Simulation summary

- Hf2 Nb1 Si4 Ti1 (Pm, no. 6): SevenNet-0 (machine-learned potential) ΔEf -0.78 eV atom⁻¹